Relaxed structures from a DFT study of As on O's site at the perfect basal screw dislocation in ZnO (P63mc)

They can include metastable forms and reference structures, such as a clean host or a free molecule. Learned potentials proposed many of the starting structures, and made any amorphous part.

The defect in the dipole's cell (AsO287Zn288, charge +2, net moment 1 μB), relaxed in r2SCAN:
576
Lattice="16.8602 -15.5683 1.6174 16.7856 15.5684 -1.618 0 0 12.941" pbc="T T T"
Zn 10.49 8.115 -0.692
O 23.593 7.475 -0.625
Zn 23.598 5.515 -0.518
O 12.347 7.498 -0.485
Zn 21.729 8.111 -0.459
O 21.732 10.082 -0.453
Zn 12.422 10.619 -0.502
O 21.753 4.855 -0.356
Zn 12.364 5.508 -0.407
O 17.99 7.466 -0.381
Zn 16.123 8.084 -0.386
O 16.118 10.063 -0.398
Zn 17.99 10.684 -0.378
O 16.127 4.87 -0.306
Zn 17.992 5.491 -0.296
O 17.97 12.661 -0.298
Zn 16.108 13.275 -0.303
O 12.339 2.289 -0.191
Zn 21.739 2.886 -0.192
O 17.98 2.273 -0.139
Zn 16.11 2.898 -0.134
O 16.129 -0.309 0.119
O 21.774 -0.321 0.138
Zn 17.991 0.305 0.094
Zn 12.378 0.328 0.194
Zn 23.633 0.29 0.211
O 3.922 2.281 0.21
Zn 16.118 -2.28 0.291
Zn 21.73 -2.3 0.343
Zn 30.126 2.949 0.263
O 12.382 -2.899 0.391
O 10.535 -0.289 0.419
Zn 12.385 -4.867 0.507
O 23.618 -2.895 0.521
Zn 7.716 2.869 0.452
Zn 23.592 -4.889 0.594
Zn 10.529 -2.251 0.599
O 7.715 4.851 0.571
O 10.522 -5.484 0.716
As 26.925 0.619 0.753
O 26.498 2.418 0.788
Zn 26.393 5.53 0.782
O 27.352 -5.413 0.868
Zn 27.341 -2.802 0.859
O 9.544 7.48 0.918
Zn 6.803 -4.837 0.993
O 6.795 -2.863 1.024
Zn 9.546 5.486 0.985
Zn 24.521 8.132 0.992
O 24.557 4.866 1.107
Zn 13.317 8.066 1.139
O 13.324 10.051 1.117
O 29.211 -2.921 1.203
Zn 4.933 -2.267 1.234
O 9.488 2.258 1.245
O 13.313 4.882 1.204
Zn 20.793 5.503 1.248
O 15.181 7.465 1.23
O 20.796 7.472 1.155
Zn 18.926 8.091 1.237
O 18.927 10.066 1.236
Zn 15.195 10.675 1.228
Zn 20.79 10.702 1.164
Zn 6.78 0.36 1.294
Zn 24.485 2.931 1.291
O 18.935 4.87 1.322
Zn 15.185 5.486 1.309
O 15.162 12.654 1.311
Zn 18.914 13.286 1.319
O 4.938 -0.295 1.44
O 20.785 2.267 1.42
Zn 13.294 2.91 1.425
O 32.944 -0.318 1.483
Zn 1.177 0.308 1.499
Zn 29.346 0.437 1.462
O 15.159 2.284 1.48
Zn 18.911 2.9 1.477
O 18.935 -0.321 1.714
Zn 15.184 0.314 1.732
Zn 20.785 0.308 1.726
O 15.167 -13.309 1.793
Zn 18.926 -12.665 1.77
O 13.324 -0.302 1.815
Zn 4.87 2.907 1.829
O 18.925 -10.694 1.934
O 15.183 -2.899 1.909
Zn 18.92 -2.295 1.892
Zn 15.21 -10.057 1.968
Zn 20.793 -10.072 1.998
O 15.185 -8.092 2.027
Zn 18.919 -7.483 2.005
O 18.922 -5.507 1.987
Zn 15.188 -4.869 2.014
Zn 20.787 -4.9 2.046
O 20.794 -2.919 1.954
Zn 13.316 -2.271 2.008
O 24.58 -0.293 1.955
Zn 9.547 0.345 2.025
O 6.707 2.263 2.042
O 29.224 2.361 1.953
O 13.329 -10.673 2.094
O 20.788 -8.096 2.079
Zn 13.328 -7.448 2.139
O 13.321 -5.484 2.13
Zn 24.541 -2.284 2.143
O 24.538 -5.511 2.213
O 9.575 -2.872 2.221
Zn 6.747 5.455 2.192
Zn 24.532 -7.507 2.258
Zn 9.592 -4.843 2.334
O 9.59 -8.079 2.354
O 27.349 4.961 2.419
Zn 26.374 -4.942 2.547
O 26.397 -2.898 2.526
Zn 27.454 3.043 2.483
Zn 10.498 8.05 2.548
O 7.736 -5.469 2.614
Zn 7.746 -2.232 2.65
O 10.507 4.868 2.6
O 23.589 7.485 2.607
Zn 23.585 5.526 2.716
O 12.361 7.46 2.749
Zn 12.378 10.649 2.737
O 3.994 -2.892 2.848
Zn 30.167 -2.295 2.839
Zn 12.369 5.479 2.828
Zn 16.123 8.079 2.849
Zn 21.721 8.113 2.774
O 16.128 10.056 2.837
O 21.729 10.084 2.782
O 7.79 -0.259 2.873
O 23.543 2.264 2.891
Zn 10.485 2.902 2.861
O 16.124 4.87 2.925
O 21.733 4.885 2.874
Zn 17.989 5.493 2.937
O 17.993 7.467 2.854
Zn 17.996 10.681 2.857
O 17.984 12.656 2.935
Zn 16.119 13.263 2.934
O 30.171 -0.318 3.028
O 12.34 2.288 3.041
Zn 21.676 2.926 3.043
O 2.125 -0.311 3.109
Zn 3.99 0.33 3.062
Zn 32.058 0.296 3.129
Zn 26.149 0.382 3.123
O 17.973 2.274 3.093
Zn 16.102 2.898 3.098
Zn 17.985 0.305 3.325
O 17.983 -13.296 3.386
Zn 16.127 -12.672 3.408
O 16.123 -0.31 3.352
O 21.698 -0.338 3.372
Zn 12.376 0.325 3.427
O 3.925 2.28 3.445
O 17.983 -2.911 3.507
Zn 16.114 -2.282 3.527
Zn 23.477 0.356 3.483
O 16.12 -10.705 3.588
O 21.737 -10.688 3.614
Zn 17.993 -10.075 3.553
O 17.982 -8.103 3.623
Zn 16.12 -7.468 3.647
O 16.117 -5.498 3.634
Zn 17.984 -4.885 3.603
O 12.381 -2.898 3.628
Zn 21.711 -2.318 3.579
Zn 30.186 2.929 3.596
Zn 12.441 -10.026 3.732
Zn 21.733 -7.497 3.697
O 21.732 -5.512 3.666
O 10.534 -0.29 3.654
Zn 7.713 2.86 3.685
O 12.392 -8.069 3.761
Zn 12.388 -4.866 3.751
Zn 23.584 -4.893 3.834
O 23.593 -2.902 3.753
Zn 10.528 -2.252 3.836
O 7.71 4.841 3.805
O 23.595 -8.128 3.872
O 26.307 2.255 3.897
Zn 10.529 -7.449 3.977
O 10.525 -5.479 3.957
Zn 26.367 5.544 4.039
O 27.372 -5.526 4.109
Zn 6.8 -4.833 4.232
Zn 27.386 -2.334 4.163
Zn 9.546 5.458 4.225
O 9.54 7.445 4.162
Zn 24.51 8.132 4.231
O 6.795 -2.859 4.262
O 27.416 -0.373 4.348
O 24.531 4.88 4.335
O 13.327 10.034 4.336
O 29.23 -2.939 4.443
O 13.314 4.871 4.444
O 20.794 7.481 4.393
Zn 13.317 8.056 4.367
Zn 20.791 10.701 4.402
Zn 4.931 -2.267 4.47
Zn 6.781 0.356 4.531
O 9.489 2.257 4.481
Zn 24.5 2.928 4.488
Zn 15.184 5.482 4.544
Zn 20.784 5.514 4.492
O 15.185 7.458 4.465
Zn 18.922 8.093 4.474
O 18.928 10.066 4.475
Zn 15.193 10.66 4.459
O 15.188 12.635 4.548
O 18.927 4.873 4.557
Zn 18.917 13.281 4.558
O 4.937 -0.294 4.674
O 32.989 -0.334 4.729
Zn 1.208 0.306 4.739
Zn 29.233 0.295 4.679
O 15.159 2.282 4.716
O 20.76 2.266 4.655
Zn 13.292 2.902 4.662
Zn 18.891 2.904 4.715
O 15.216 -13.311 5.047
Zn 18.927 -12.667 5.004
O 18.911 -0.325 4.954
Zn 15.18 0.312 4.966
Zn 20.753 0.311 4.983
O 15.179 -2.905 5.145
Zn 18.905 -2.299 5.129
O 13.32 -0.302 5.05
O 24.653 -0.282 5.058
O 29.142 2.244 5.15
Zn 4.872 2.904 5.064
O 18.924 -10.696 5.171
Zn 15.215 -10.061 5.214
Zn 20.794 -10.078 5.232
Zn 18.918 -7.487 5.241
O 18.916 -5.511 5.223
O 20.775 -2.927 5.19
Zn 13.315 -2.271 5.245
O 15.185 -8.096 5.266
O 20.787 -8.102 5.313
Zn 15.184 -4.876 5.253
Zn 20.781 -4.907 5.284
Zn 9.547 0.343 5.26
O 6.708 2.259 5.28
O 13.34 -10.685 5.36
Zn 13.324 -7.463 5.393
O 13.319 -5.496 5.374
O 24.542 -5.538 5.432
Zn 24.555 -2.294 5.353
Zn 6.748 5.45 5.426
Zn 24.538 -7.524 5.489
O 9.575 -2.874 5.459
Zn 27.319 2.88 5.546
O 9.582 -8.069 5.599
Zn 9.59 -4.845 5.573
O 27.315 4.83 5.628
Zn 26.395 -4.947 5.725
O 26.374 -2.963 5.731
O 10.511 4.858 5.842
O 23.586 7.474 5.846
Zn 10.497 8.049 5.775
O 7.733 -5.469 5.851
Zn 7.745 -2.233 5.888
Zn 26.386 0.287 5.934
Zn 23.579 5.51 5.956
O 12.363 7.458 5.985
Zn 21.723 8.111 6.015
O 21.73 10.083 6.021
Zn 12.39 10.613 5.962
O 3.998 -2.894 6.086
Zn 30.19 -2.316 6.067
O 7.79 -0.261 6.111
O 23.534 2.242 6.082
Zn 10.488 2.894 6.1
O 21.724 4.877 6.109
Zn 12.371 5.478 6.064
O 17.993 7.465 6.092
Zn 16.122 8.073 6.085
O 16.127 10.049 6.075
Zn 17.992 10.681 6.094
O 30.219 -0.347 6.246
O 16.121 4.869 6.163
Zn 17.986 5.493 6.176
O 17.985 12.655 6.175
Zn 16.119 13.265 6.169
Zn 3.999 0.33 6.303
Zn 32.067 0.298 6.349
O 12.344 2.284 6.281
O 17.964 2.273 6.333
Zn 16.095 2.898 6.337
Zn 21.684 2.914 6.269
O 2.138 -0.315 6.355
O 18.003 -13.299 6.63
O 16.109 -0.315 6.59
O 21.742 -0.335 6.579
Zn 17.966 0.305 6.565
Zn 23.569 0.319 6.628
Zn 16.152 -12.671 6.667
O 17.974 -2.917 6.746
Zn 12.379 0.323 6.666
O 3.934 2.28 6.685
O 16.127 -10.705 6.832
O 21.737 -10.691 6.849
Zn 17.997 -10.075 6.793
Zn 17.978 -4.891 6.84
Zn 16.107 -2.286 6.765
Zn 21.71 -2.315 6.802
Zn 30.107 2.87 6.779
O 17.982 -8.103 6.861
Zn 16.117 -7.478 6.89
Zn 21.733 -7.506 6.929
O 16.112 -5.507 6.873
O 21.731 -5.524 6.897
O 12.382 -2.899 6.867
O 23.58 -2.926 6.948
O 10.535 -0.288 6.891
Zn 7.714 2.861 6.923
Zn 12.388 -10.074 6.977
O 12.373 -8.11 7.001
Zn 12.386 -4.867 6.989
Zn 23.589 -4.915 7.042
O 7.71 4.842 7.042
O 23.595 -8.133 7.108
Zn 10.529 -2.25 7.073
O 26.305 2.089 7.109
Zn 10.523 -7.452 7.222
O 10.523 -5.486 7.197
O 27.372 -5.53 7.331
Zn 27.407 -2.449 7.32
O 27.513 -0.478 7.318
Zn 26.373 5.473 7.251
O 9.541 7.446 7.396
Zn 6.8 -4.837 7.472
O 6.795 -2.863 7.501
Zn 9.546 5.459 7.459
Zn 24.523 8.113 7.463
O 24.531 4.823 7.56
O 20.792 7.476 7.631
Zn 13.32 8.053 7.602
O 13.327 10.031 7.582
Zn 20.789 10.7 7.64
O 29.255 -2.977 7.679
Zn 4.931 -2.268 7.709
O 9.49 2.26 7.721
Zn 24.516 2.856 7.677
O 13.316 4.872 7.684
Zn 20.78 5.508 7.728
O 15.187 7.457 7.706
Zn 18.922 8.092 7.712
O 18.926 10.065 7.713
Zn 15.193 10.659 7.693
Zn 6.782 0.359 7.769
O 18.924 4.869 7.794
Zn 15.187 5.48 7.786
O 15.183 12.635 7.786
Zn 18.914 13.284 7.796
O 4.94 -0.296 7.918
Zn 29.265 0.251 7.874
O 20.761 2.261 7.883
Zn 13.296 2.902 7.902
Zn 18.893 2.9 7.95
O 32.987 -0.331 7.967
Zn 1.206 0.307 7.975
O 15.163 2.283 7.96
Zn 18.939 -12.666 8.248
O 18.909 -0.329 8.176
Zn 15.185 0.313 8.212
Zn 20.757 0.301 8.176
O 15.18 -13.308 8.271
O 24.562 -0.359 8.264
O 13.324 -0.3 8.291
Zn 4.875 2.908 8.306
O 18.929 -10.696 8.41
Zn 15.182 -10.085 8.447
O 15.179 -2.908 8.387
O 20.778 -2.933 8.417
Zn 18.909 -2.302 8.36
O 29.122 2.194 8.385
Zn 20.798 -10.08 8.469
O 15.174 -8.114 8.502
O 20.787 -8.105 8.549
Zn 18.92 -7.487 8.478
O 18.915 -5.512 8.458
Zn 15.179 -4.88 8.49
Zn 20.782 -4.911 8.512
Zn 13.317 -2.267 8.482
Zn 9.548 0.348 8.498
O 6.711 2.262 8.52
O 13.315 -10.737 8.588
Zn 13.314 -7.482 8.622
O 13.316 -5.513 8.607
Zn 24.509 -2.367 8.57
Zn 24.539 -7.524 8.719
O 24.54 -5.535 8.662
O 9.574 -2.872 8.695
Zn 27.277 2.784 8.745
Zn 6.751 5.458 8.663
O 9.586 -8.13 8.828
Zn 9.587 -4.84 8.808
Zn 26.379 0.016 8.771
Zn 26.394 -4.94 8.934
O 26.369 -2.944 8.939
O 27.299 4.755 8.86
Zn 10.499 8.054 9.001
O 7.738 -5.485 9.086
Zn 7.745 -2.23 9.124
O 10.507 4.871 9.083
O 23.588 7.461 9.074
Zn 23.579 5.494 9.165
O 12.36 7.463 9.221
Zn 21.727 8.103 9.248
Zn 12.382 10.638 9.189
O 3.994 -2.894 9.324
Zn 30.185 -2.324 9.297
O 7.793 -0.259 9.348
O 23.549 2.243 9.315
Zn 10.486 2.906 9.34
O 21.725 4.868 9.342
Zn 12.37 5.481 9.3
O 17.994 7.463 9.33
Zn 16.125 8.077 9.323
O 16.124 10.055 9.314
O 21.73 10.076 9.255
Zn 17.992 10.683 9.33
O 16.128 4.867 9.403
Zn 17.994 5.489 9.419
O 17.974 12.659 9.412
Zn 16.111 13.269 9.405
O 30.204 -0.353 9.494
Zn 3.991 0.33 9.541
O 12.342 2.292 9.519
Zn 21.685 2.905 9.492
O 2.128 -0.313 9.599
Zn 32.054 0.297 9.578
O 17.983 2.271 9.578
Zn 16.112 2.895 9.577
O 21.68 -0.35 9.795
O 16.131 -0.311 9.829
Zn 17.996 0.3 9.808
Zn 23.495 0.314 9.802
O 17.993 -13.298 9.861
Zn 16.137 -12.673 9.882
Zn 12.379 0.33 9.904
O 3.926 2.281 9.919
Zn 17.991 -10.076 10.025
O 17.986 -2.912 9.986
Zn 16.117 -2.283 10
Zn 21.706 -2.321 10.034
Zn 30.12 2.887 9.965
O 16.122 -10.708 10.06
O 21.741 -10.687 10.089
O 17.983 -8.104 10.097
Zn 16.117 -7.481 10.115
O 16.117 -5.509 10.106
O 21.718 -5.527 10.134
Zn 17.983 -4.888 10.076
O 12.38 -2.899 10.1
O 10.536 -0.285 10.127
Zn 12.362 -10.105 10.197
O 12.367 -8.136 10.232
Zn 21.728 -7.508 10.166
Zn 12.383 -4.865 10.216
O 23.572 -2.954 10.192
Zn 7.717 2.873 10.16
O 23.597 -8.123 10.345
Zn 23.578 -4.935 10.276
Zn 10.529 -2.246 10.308
O 27.453 -0.428 10.328
O 7.716 4.857 10.28
Zn 10.523 -7.458 10.436
O 10.523 -5.493 10.424
Zn 26.361 5.502 10.443
Zn 27.387 -2.396 10.533
O 26.284 2.201 10.469
O 27.366 -5.518 10.552
O 9.547 7.487 10.64
Zn 6.801 -4.841 10.702
O 6.795 -2.867 10.733
Zn 9.549 5.489 10.699
Zn 24.516 8.113 10.691
O 24.523 4.863 10.797
Zn 13.318 8.062 10.832
O 13.32 10.047 10.808
O 29.223 -2.947 10.916
Zn 4.933 -2.267 10.943
Zn 24.461 2.914 10.928
O 13.313 4.885 10.923
O 15.181 7.463 10.939
O 20.799 7.468 10.868
Zn 18.93 8.09 10.946
O 18.927 10.065 10.947
Zn 15.19 10.676 10.924
Zn 20.791 10.7 10.871
Zn 6.78 0.363 11.002
O 9.488 2.263 10.957
O 18.941 4.863 11.033
Zn 15.187 5.485 11.019
Zn 20.801 5.498 10.971
O 15.152 12.658 11.021
Zn 18.913 13.285 11.03
Zn 29.194 0.301 11.059
O 20.806 2.257 11.137
Zn 13.296 2.913 11.138
O 4.939 -0.295 11.151
O 32.954 -0.326 11.213
Zn 1.183 0.306 11.214
O 15.16 2.285 11.191
Zn 18.929 2.892 11.191
O 24.402 -0.373 11.433
O 18.946 -0.32 11.427
Zn 15.186 0.315 11.441
Zn 20.809 0.292 11.447
O 15.183 -13.308 11.497
Zn 18.928 -12.667 11.481
O 13.326 -0.3 11.523
Zn 26.152 0.42 11.465
Zn 4.872 2.909 11.538
O 18.927 -10.696 11.643
O 15.182 -2.904 11.618
Zn 18.923 -2.295 11.6
O 29.158 2.24 11.599
Zn 15.188 -10.078 11.673
Zn 20.794 -10.076 11.706
O 15.177 -8.109 11.733
Zn 18.921 -7.482 11.712
O 18.923 -5.506 11.695
Zn 15.184 -4.874 11.719
O 20.797 -2.917 11.672
Zn 13.318 -2.268 11.714
Zn 9.547 0.351 11.733
O 13.318 -10.724 11.81
O 20.788 -8.101 11.79
Zn 13.319 -7.466 11.831
O 13.319 -5.5 11.831
Zn 20.788 -4.899 11.754
Zn 24.504 -2.33 11.797
O 6.708 2.266 11.751
O 24.525 -5.521 11.911
O 9.574 -2.875 11.926
Zn 27.394 3.021 11.883
Zn 6.748 5.462 11.901
O 9.585 -8.107 12.05
Zn 24.531 -7.516 11.961
Zn 9.587 -4.845 12.037
Zn 26.373 -4.96 12.136
O 27.328 4.923 12.084
O 26.38 -2.912 12.165
O 7.736 -5.485 12.317
O 10.51 4.877 12.312
Zn 7.746 -2.23 12.356
Zn 30.162 -2.291 12.524
O 3.993 -2.894 12.556
O 7.791 -0.258 12.579
O 23.632 2.233 12.618
Zn 10.487 2.911 12.571
O 30.087 -0.313 12.738
O 2.123 -0.312 12.827
Zn 3.987 0.331 12.772
Zn 32.003 0.298 12.809
O 17.982 -13.298 13.096
Zn 16.126 -12.673 13.115
O 17.987 -2.909 13.217
O 16.12 -10.707 13.292
O 21.74 -10.686 13.323
Zn 17.991 -10.074 13.257
O 17.981 -8.102 13.329
Zn 16.118 -7.472 13.345
O 16.118 -5.501 13.338
Zn 17.984 -4.884 13.31
Zn 12.415 -10.023 13.416
Zn 21.733 -7.493 13.403
O 21.74 -5.508 13.373
O 12.383 -8.071 13.46
O 23.597 -8.12 13.583
Zn 10.519 -7.453 13.669
